DFT results

| compound | space group | theory | bulk modulus K [GPa] |
|---|---|---|---|
| SnPtO₄ | P2/m, monoclinic | r²SCAN | 212 |
| PdIr₄La₇ | Cm, monoclinic | r²SCAN | 59 |
| Ga₂Au₂Y | I4/mmm, tetragonal | r²SCAN | 107 |
| Ca2AgCoF8 | Cmmm | r²SCAN+U | 70 |